Simulation summary

## In<sub>7</sub>N<sub>6</sub>As (P1), neutral vacancy on the nitrogen sublattice (site 3 of 6), pure-element reservoirs, 28-atom supercell
r2SCAN meta-GGA results
defect formation energy: 1.60 eV